DFT results

[r²SCAN+D3(BJ)] VSe5 (vanadium selenide) (Cmcm), nanosheet, 1 layer: spin polarization near EF = 36.00 %, largest local spin magnetic moment μ_spin = 1.289 μ_B
[DFT-PBEsol] CoPt2 (P-62m) (remark: doubtful: the average over energy may be far from the value at the Fermi level itself, and can even change the other way): spin polarization near EF = -50.36 %
[MS0] U3Al2Si3 (uranium aluminum silicide) (I4cm), substitutional niobium on the uranium site (Nb_U) (10-fold site), 1 in 12 (remark: doubtful: the result may owe much to the strain of another method's geometry): spin polarization near EF = 13.78 %, net spin magnetisation per cell = 3.725 μ_B, largest local spin magnetic moment μ_spin = 1.726 μ_B
[DFT-PBEsol] Hf2CrMn3 intermetallic (R-3m), neutral manganese vacancy (V_Mn), 24-atom cell: spin polarization near EF = 7.99 %
[DFT-r2SCAN] InFeF3 (indium iron fluoride) (Pm-3m), substitutional rhodium on the iron site (Rh_Fe), 1 in 7: spin polarization near EF = -99.99 %, net spin magnetisation per cell = 27 μ_B, largest local spin magnetic moment μ_spin = 3.673 μ_B
[DFT-HSE06] CaRuFeSi2 (calcium ruthenium iron silicide) (I-4m2), neutral ruthenium vacancy (V_Ru), 25-atom cell: spin polarization near EF = 2.34 %, net spin magnetisation per cell = 11.96 μ_B, largest local spin magnetic moment μ_spin = 2.780 μ_B
[r²SCAN+rVV10] NbCo2Te3 (niobium cobalt telluride) (P21/m) (remark: doubtful: differences from other cells or methods may come from unequal k-meshes, smearings or other settings): spin polarization near EF = -43.32 %
[DFT-r2SCAN] Fr2CuF6 (francium copper fluoride) (Fm-3m), neutral fluorine interstitial (F_i), 36-atom cell (remark: doubtful): spin polarization near EF = 99.15 %, net spin magnetisation per cell = 3 μ_B
[r²SCAN+rVV10] VAl12 intermetallic (Im-3), (001) face, 7.5 Å film: spin polarization near EF = 1.52 %, largest local spin magnetic moment μ_spin = 1.541 μ_B
[DFT-r2SCAN] Ba3ScTi2O9 (barium scandium titanium oxide) (P-3m1) (remark: doubtful): spin polarization near EF = -41.51 %
[DFT-r2SCAN] CsMnVCl6 (cesium manganese vanadium chloride) (P312), neutral interstitial copper atom (Cu_i), 27-atom cell: spin polarization near EF = 85.65 %, net spin magnetisation per cell = 22 μ_B, largest local spin magnetic moment μ_spin = 4.545 μ_B
[DFT (LDA)] BaYCo4P4 (barium yttrium cobalt phosphide) (P4/mmm), neutral interstitial nitrogen atom (N_i), 40-atom cell: spin polarization near EF = 5.02 %, net spin magnetisation per cell = 5.143 μ_B, largest local spin magnetic moment μ_spin = 0.336 μ_B
[optB88-vdW] MgCr5Te3Se5 (Cm): spin polarization near EF = 94.24 %, largest local spin magnetic moment μ_spin = 3.691 μ_B
[DFT-HSE06] Fe3SnC (iron tin carbide) (Pm-3m), substitutional indium on the tin site (In_Sn), 1 in 8: spin polarization near EF = -29.96 %, largest local spin magnetic moment μ_spin = 2.039 μ_B
[DFT-PBEsol] EuAgSeF, slab model of the (101) surface, about 11 Å thick, with Te for the outermost Se: spin polarization near EF = 98.15 %, largest local spin magnetic moment μ_spin = 6.725 μ_B
[DFT-r2SCAN] Mg3Sc4Rh intermetallic (P4/mmm) (remark: doubtful): spin polarization near EF = 5.64 %
[DFT-PBEsol] DyAl intermetallic (Pm-3m), (110) face, 10.1 Å film: spin polarization near EF = -88.02 %, largest local spin magnetic moment μ_spin = 4.694 μ_B
[WC] FeRh2S4 (iron rhodium sulfide) (I41/amd), substitutional bromine on the sulfur site (Br_S), 1 in 16 (remark: doubtful: the run may have ended in a false, metastable or unconverged electronic or spin state): spin polarization near EF = -9.38 %, net spin magnetisation per cell = 2.596 μ_B
[optB86b-vdW] CaMnFeSi2 (calcium manganese iron silicide) (I-4m2), (100) face, 7.7 Å film (remark: doubtful): spin polarization near EF = -13.58 %
[rVV10] FeRhSe2 (iron rhodium selenide) (P-4m2), substitutional tellurium on the selenium site (Te_Se), 12.5% Te: spin polarization near EF = 0.07 %
[BLYP] CrIr3 intermetallic (Pm-3m), (111) face, 6.5 Å film (remark: doubtful): spin polarization near EF = 13.59 %
[DFT-PBEsol] MnGaAl2 intermetallic (I4/mmm), (100) face, 5.6 Å film (remark: doubtful: two programs disagree under PBEsol): spin polarization near EF = -15.84 %
[mBEEF] NpPd2Ge2 (neptunium palladium germanide) (I4/mmm), (100) face, 8.2 Å film: spin polarization near EF = 54.84 %, largest local spin magnetic moment μ_spin = 4.210 μ_B
[DFT-PBEsol] Ag5Cu3 intermetallic (C2/m), substitutional cobalt on the copper site (Co_Cu) (12-fold site), 1 in 9: spin polarization near EF = -24.69 %, net spin magnetisation per cell = 1.555 μ_B, largest local spin magnetic moment μ_spin = 1.537 μ_B
[DFT-r2SCAN] Ni7Si (Fm-3m), Ge substituting for Si, 1 in 4 (remark: doubtful: the average over energy may be far from the value at the Fermi level itself, and can even change the other way): spin polarization near EF = -58.25 %
[WC] FePt3 intermetallic (P63/mmc) (remark: doubtful): spin polarization near EF = -23.66 %
[DFT-r2SCAN] EuCuSb (europium copper antimonide) (P63/mmc), substitutional lead on the antimony site (Pb_Sb), 1 in 8: spin polarization near EF = 96.39 %, net spin magnetisation per cell = 55.23 μ_B, largest local spin magnetic moment μ_spin = 6.894 μ_B
[DFT-r2SCAN] Ti2VSn intermetallic, slab model of the (110) surface, about 12 Å thick (on the ordered crystal's own axes), with Pb for the outermost Sn: spin polarization near EF = -38.87 %, largest local spin magnetic moment μ_spin = 2.268 μ_B
[DFT-HSE06] WCoNi2 intermetallic (I4/mmm), (100) face, 5.2 Å film: spin polarization near EF = -8.62 %, largest local spin magnetic moment μ_spin = 1.983 μ_B
[DFT-r2SCAN] MgSn2 intermetallic (R32), substitutional manganese on the magnesium site (Mn_Mg), 1 in 8: spin polarization near EF = 0.35 %, net spin magnetisation per cell = 3.783 μ_B, largest local spin magnetic moment μ_spin = 3.972 μ_B
[r²SCAN+rVV10] FeNi2GeO6 (R3), substitutional silicon on the germanium site (Si_Ge), 1 in 4: spin polarization near EF = 97.19 %, net spin magnetisation per cell = 32 μ_B, largest local spin magnetic moment μ_spin = 3.977 μ_B
[DFT-PBEsol] Cr2Pt6B (chromium platinum boride) (Fm-3m): spin polarization near EF = 80.50 %, GH = 63.06 GPa, Young's modulus (Voigt–Reuss–Hill average) = 173.9 GPa, elastic constant C11 = 332.9 GPa, elastic constant C12 = 192.5 GPa, elastic constant C44 = 58.69 GPa